Simulation summary

crystal, system, theory, remark, result
tetragonal (P42/nmc) Hf0.25Zr0.75O2 with Al on 6.25% of the cation sites and compensating vacancies on 1.56% of the O sites, "stress-free, one quasi-random Zr23Hf7Al2O63 cell", r2SCAN, "the same calculation in r2SCAN+rVV10 missed its lab check; the cell is held, and may deform if free", "mean static dielectric constant at fixed strain 52.2; smallest principal component of the clamped static dielectric tensor 18.8; middle eigenvalue of the static dielectric tensor at fixed strain 50.9; maximum principal static dielectric constant, strain-clamped 86.8"
polar orthorhombic (Pca21) Hf0.5Zr0.5O2 with La on 6.25% of the cation sites and W on 3.12% of the cation sites, "no applied stress, one SQS realization with cell contents Zr15Hf14La2WO64", r2SCAN+rVV10, -, "mean static dielectric constant at fixed strain 25.2; clamped static relative permittivity along a (long axis) 21.7; constant-strain static dielectric constant, b-axis component 27.8; clamped static relative permittivity along the polar axis c 26.3"
monoclinic P21/c ZrO2 with 12.5% cation-site Sc doping and 3.12% of O sites vacant for charge compensation, "Zr28Sc4O62 SQS supercell, one configuration, matched to the polar phase's (001) plane at -2% biaxial strain, own lowest-energy orientation", r2SCAN, not checked against measurements, "mean static dielectric constant at fixed strain 18.3; out-of-plane static dielectric constant (constant strain, long axis parallel to the film normal, twofold axis perpendicular to it) 16.3; ε∞ (mean) 4.76; smallest principal component of the clamped static dielectric tensor 15.9; middle eigenvalue of the static dielectric tensor at fixed strain 19.4; maximum principal static dielectric constant, strain-clamped 19.7"
tetragonal P42/nmc ZrO2 co-doped with V on 6.25% of cation sites and N on 3.12% of anion sites, "no applied stress, one SQS realization with cell contents Zr30V2O62N2", r2SCAN, the same calculation in r2SCAN+rVV10 missed its lab check, "mean static dielectric constant at fixed strain 49.1; smallest principal component of the clamped static dielectric tensor 20.0; middle eigenvalue of the static dielectric tensor at fixed strain 59.8; maximum principal static dielectric constant, strain-clamped 67.3"
perovskite-structured GdScO3, "(111) layer, +2% equibiaxial strain, P21/c monodomain, pc axes a ≤ b ≤ c, constant-strain conditions at 0 K", LDA, not checked against measurements, average static dielectric constant 24.4; static εr perpendicular to the film surface 25.7; static relative permittivity along the a axis 22.7; εb(0) 22.7; static relative permittivity along the c axis 28.0
"(Mg, W) co-doped monoclinic Hf0.5Zr0.5O2 (P21/c) with 6.25% Mg and 6.25% W on the cation sites", "no applied stress, one SQS realization with cell contents Hf14Zr14Mg2W2O64", r2SCAN+rVV10, -, "mean static dielectric constant at fixed strain 19.5; smallest principal component of the clamped static dielectric tensor 15.8; middle eigenvalue of the static dielectric tensor at fixed strain 20.7; maximum principal static dielectric constant, strain-clamped 22.1"
P21/c monoclinic HfO2 in which S occupies 6.25% of the anion sites, "supercell of Hf32O60S4, σij = 0 for all components", r2SCAN, -, "mean static dielectric constant at fixed strain 20.0; smallest principal component of the clamped static dielectric tensor 17.1; middle eigenvalue of the static dielectric tensor at fixed strain 20.6; maximum principal static dielectric constant, strain-clamped 22.3"
rutile cell of 16 TiO2 formula units with 1 Ti replaced with Zn and 2 H inserted interstitially, "most stable configuration found, fully relaxed (zero stress), space group P-1, rutile cell axes ordered a ≤ b, single domain, clamped, 0 K", r2SCAN+rVV10 with PBEsol's Born charges and ε∞, this method missed its lab check; the rutile cell can't hold a distortion that may lower it; functionals disagree over twofold along one direction; functionals disagree on whether it's polar; undoped rutile TiO2 comes out much too soft, average static dielectric constant 207; static relative permittivity along the a axis 117; εb(0) 146; static relative permittivity along the c axis 359
polar orthorhombic (Pca21) HfO2 with Al on 6.25% of the cation sites and W on 3.12% of the cation sites, "no applied stress, one SQS realization with cell contents Hf29Al2WO64", HSE06, -, "mean static dielectric constant at fixed strain 23.7; clamped static relative permittivity along a (long axis) 18.7; constant-strain static dielectric constant, b-axis component 26.1; clamped static relative permittivity along the polar axis c 26.4"
monoclinic HfO2 of space group P21/c doped with V at a 12.5% cation-site fraction and N at a 6.25% anion-site fraction, "no applied stress, one SQS realization with cell contents Hf28V4O60N4", r2SCAN, -, "mean static dielectric constant at fixed strain 20.4; smallest principal component of the clamped static dielectric tensor 17.9; middle eigenvalue of the static dielectric tensor at fixed strain 21.0; maximum principal static dielectric constant, strain-clamped 22.3"
periodically repeated stack of (001)-oriented TiO2 and GeO2 layers on a common anatase lattice, "2/1 cation-layer sequence, relaxed at zero stress, symmetry C2/c, ideal anatase axes, a ≤ b, 0 K single domain, strain frozen", LDA, the same calculation in r2SCAN+rVV10 missed its lab check, average static dielectric constant 20.4; out-of-plane static dielectric constant 15.0; static relative permittivity along the a axis 23.1; εb(0) 23.1; static relative permittivity along the c axis 15.1
"(Y, Mo) co-doped monoclinic Hf0.5Zr0.5O2 (P21/c) with 12.5% Y and 6.25% Mo on the cation sites", "no applied stress, one SQS realization with cell contents Hf13Zr13Y4Mo2O64", PBEsol, -, "mean static dielectric constant at fixed strain 21.1; smallest principal component of the clamped static dielectric tensor 16.8; middle eigenvalue of the static dielectric tensor at fixed strain 22.1; maximum principal static dielectric constant, strain-clamped 24.3"